First-principles data

At the PET-MAD-S 1.6 (machine-learned potential) level, a neutral Y vacancy (next to 6 Ga, 1 Pd and 7 Pt) in Y2Pt3PdGa2 (space group P3m1) (32-atom cell, from the pure elements) shows a formation energy E$_f$ of 4.91 eV.
At the HSE level, Ba$_2$TaAs$_3$(100) surface (space group Cmcm, no. 63) (6.4 Å thick film) shows a work function of 2.16 eV.
At the MACE-MPA-0 (machine-learned potential) level, LaAg4Al2 (space group I4/mmm) shows a bulk modulus B of 79 GPa.
At the HSE level, WCo$_4$Al(10$\bar{1}$0) surface (space group P$\bar{3}$m1, no. 164) (12.0 Å thick film) shows a magnetic moment per atom of 1.33 μB per atom.
At the OFR2 level, Pd$_8$Ag(110) surface (space group I4/mmm, no. 139) (11.7 Å thick film) shows a density of states within about 0.2 eV of the Fermi energy of 1.791 states/eV per atom.
At the vdW-DF-C09 level, SrCd$_6$Zn$_2$Ag$_2$ (space group Amm2, no. 38) shows a density of states within about 0.4 eV of the Fermi energy of 0.364 states/eV per atom.
At the GGA-PBEsol level, SrMgZn$_3$O$_5$ (space group Cm, no. 8) (remark: doubtful: the cell and its end members may not have kept one structure) shows an E$_{mix}$ (ref. SrMg$_4$O$_5$ and SrZn$_4$O$_5$, both C2/m) of -13.03 meV/atom.
At the DFT-LDA level, the (001) surface of monoclinic CsSnCl3 (space group P21/c) (7.7 Å film) (remark: doubtful: it includes the strain energy of another functional's geometry) shows a surface energy γ of 0.14 J m-2.